First-principles data

| Compound | Space group | Case | Functional | Remark | Substitution energy [eV] |
|---|---|---|---|---|---|
| chalcopyrite ZnGeP₂ | - | cobalt incorporated on the germanium sublattice (Co(Ge)), substitution level 1/8 | GGA-PBEsol | - | 1.0 |
| ScMnFe4 | F-43m | Os substituting for Fe, 1 in 16 | GGA-PBEsol | - | 0.1 |
| Co2ZrSi2 | I4/mmm | Pt substituting for Co, 1 in 10 | r²SCAN+rVV10 | - | -0.4 |
| VAg₃SSe₃ | R3m | chlorine incorporated on the sulfur sublattice (Cl(S)), substitution level 1/4 | vdW-DF2 | - | -0.3 |
| 1T-TiS2 | P-3m1 | I substituting for S, 1 in 18 | MS-PBEl | doubtful: it includes the strain energy of another functional's geometry | 0.5 |
| MgCd5ZnTe7 | R3m | Cl substituting for Te (site 5 of 7), 1 in 21 | mBEEF | doubtful: it includes the strain energy of another functional's geometry | 0.3 |
| In₆P₃AsSb₂ | Pm | selenium incorporated on the phosphorus sublattice (Se(P)) (site 2 of 3), substitution level 1/6 | SevenNet-0 (machine-learned potential) | - | -0.7 |
| VMo₃S₆Se₂ | P6̄m2 | antimony incorporated on the sulfur sublattice (Sb(S)) (site 2 of 3), substitution level 1/18 | r²SCAN+rVV10 | doubtful | 2.6 |
| CuPN2 | I-42d | V substituting for P, 1 in 10 | vdW-DF-cx | doubtful: it includes the strain energy of another functional's geometry | -1.0 |
| InZn₃AgS₅ | P1 | antimony incorporated on the sulfur sublattice (Sb(S)) (site 2 of 10), substitution level 1/20 | HSE | - | 2.8 |
| ScIn2N3 | P-3m1 | Ti substituting for Sc, 1 in 4 | r²SCAN | - | 1.7 |
| In₃Pd₃Mg | R3̄m | silver incorporated on the indium sublattice (Ag(In)), substitution level 1/12 | r²SCAN | doubtful | 0.5 |
| ZrY₄Si₃ | P3̄1m | vanadium incorporated on the zirconium sublattice, substitution level 1/4 | r²SCAN | - | 1.3 |
| Hf2ZrTiN4 | R-3m | Mo substituting for Hf, 1 in 8 | PET-OMat-S (machine-learned potential) | - | 3.0 |
| Cu₂Au₁₃ | P1̄ | zinc incorporated on the gold sublattice (Zn(Au)) (site 6 of 7), substitution level 1/26 | r²SCAN+SOC | doubtful: it includes the strain energy of another functional's geometry | -0.6 |
| ordered Mg₀.₅Zn₀.₅S₀.₇₅Se₀.₂₅ | R3m | gallium incorporated on the zinc sublattice (Ga(Zn)) (next to 4 S), substitution level 1/8 | r²SCAN | - | 1.7 |
| Hg4ZnSeTe4 | I-4 | Al substituting for Hg, 1 in 12 | DFT-LDA | doubtful: it includes the strain energy of another functional's geometry | -0.2 |
| Ir₃Ti₅ | P4/mmm | molybdenum incorporated on the titanium sublattice (Mo(Ti)) (site 3 of 3), substitution level 1/20 | r²SCAN | - | 1.2 |
| ordered Sn₀.₂₅Si₀.₂₅Ge₀.₅ | P4̄m2 | phosphorus incorporated on the germanium sublattice (P(Ge)) (next to 4 Si), substitution level 1/16 | DFT-LDA | doubtful | 0.2 |
| TaK₃SeTe₃ | R3m | bismuth incorporated on the tellurium sublattice (Bi(Te)), substitution level 1/12 | r²SCAN | - | 2.4 |
| Ga₅Ca₃ | P2₁/m | germanium incorporated on the gallium sublattice (Ge(Ga)) (site 1 of 3), substitution level 1/20 | WC | doubtful: it includes the strain energy of another functional's geometry | -0.4 |
| AgRh₄Sr₂Sb₃ | P4̄m2 | gold incorporated on the rhodium sublattice (Au(Rh)) (site 1 of 3), substitution level 1/16 | BEEF-vdW | doubtful: it includes the strain energy of another functional's geometry | 0.9 |
| NbPtB | Cmcm | C substituting for B, 1 in 10 | r²SCAN | - | 1.7 |
| ordered CdS₀.₇₅Se₀.₂₅ | C2/m | chlorine incorporated on the sulfur sublattice (Cl(S)) (site 2 of 2), substitution level 1/12 | r²SCAN+rVV10 | - | -0.6 |